Calculated properties

compound, case, functional, longest Ru-C bond length within the adsorbate [Å]
Ru(acac)2(CO)2 adsorbed on Ru(10-15) precovered with 4.1 CH3 per nm², "1.69 nm² cell, acac: acetylacetonate", rev-vdW-DF2, 2.11